DFT results

r2SCAN+rVV10 gives monoclinic Ba3P14(011) with an orthorhombic Ag2BaSnS4(010) overlayer a work of separation per unit area of 0.456 J/m2, a shortest interatomic distance across the interface of 2.53 Å and a dipole-induced potential shift at the interface of 0.262 eV.
r2SCAN+rVV10 predicts that cubic La2O3(110) with a cubic GaAs(110) overlayer has a work of separation per unit area of 1.35 J/m2, a shortest interatomic distance across the interface of 1.90 Å and a dipole-induced potential shift at the interface of 2.90 eV.
r2SCAN+rVV10 gives hexagonal MoS2(0001) with a MAX-phase Ti2AlN(0001) overlayer (remark: this method failed a lab check: work of separation) a work of separation per unit area of 2.05 J/m2.
r2SCAN+rVV10 gives cubic InP(100) with a cubic VN(100) overlayer (remark: this method failed a lab check: work of separation) a work of separation per unit area of 1.09 J/m2.